Calculated properties

rev-vdW-DF2 gives HCOOH(ads) on CO-precovered Rh(111) with a CO areal density of 6.0 × 10^14 cm⁻² (1.01 nm² cell) a minimum adsorbate–surface O–Rh distance of 2.14 angstrom, a longest O–C bond in the adsorbed species of 1.31 angstrom, a C–H bond length in the adsorbate of 1.10 angstrom and an O–H bond length in the adsorbate of 0.99 angstrom.